Computed values

crystal, symmetry, system, theory, remark, result
triclinic W2La2O9, -, "Rh-on-W substitution (6-fold site), 1 in every 4 substituted", PBEsol, -, substitution energy E_sub 8.04 eV
trigonal Hf6CN, P312, -, RPA@r2SCAN, -, formation energy -0.69 eV/atom
IrNiSe4, C2/m, "sheet, 3 layers", HSEsol, -, electron work function 5.73 eV
orthorhombic Mo3NbTa4, Pmmm, "neutral vacant Nb site, 32 atoms/cell", PBEsol, -, N(E) within ~0.4 eV of EF 0.926 states/eV per atom
hexagonal InZrSc, P63/mmc, -, PET-OMat-S (machine-learned potential), -, isotropic shear modulus μ (Hill approximation) 36.30 GPa; polycrystalline Young's modulus (Hill) 93.68 GPa; elastic stiffness c11 135.2 GPa; elastic stiffness c12 57.85 GPa; elastic stiffness c13 52.90 GPa; elastic stiffness c33 88.68 GPa
hexagonal Ga2Cu3Mg(10-10) surface, P63/mmc, d_slab = 7.2 Å, r2SCAN+rVV10, -, theoretical band-gap energy 0.00 eV
orthorhombic rubidium permanganate, Pnma, -, HSE12s, -, theoretical Eg^dir 3.701 eV
triclinic BaAs2Te2Se6, P-1, "neutral vacant As site, 33 atoms/cell", rev-vdW-DF2, -, theoretical largest spacing between adjacent energy levels near the Fermi level 0.209 eV; theoretical E_LUMO − E_HOMO 0.000 eV
triclinic AlCu5Pt4, P-1, -, r²SCAN, -, N(E) within ~0.4 eV of EF 0.363 states/eV per atom
hexagonal Bi2Si3O9, P63/m, "Br-on-O substitution (next to 2 Si), 1 in every 18 substituted", r²SCAN, -, substitution energy E_sub 6.81 eV
SrRuCoO6, P312, "neutral Sr interstitial, 27-atom cell, from the pure elements", TM, doubtful: it includes the strain energy of another functional's geometry, formation energy E_f -4.01 eV
monoclinic Cd4Mg2S5Te, Cm, -, HSE06, -, crystal density 4.162 g cm⁻³; average nearest-neighbor distance ⟨dNN⟩ 2.519 Å; lattice constant a 21.74 Å; unit cell dimension b 4.201 Å; cell parameter along the c axis 7.285 Å; β (conventional cell) 109.5 deg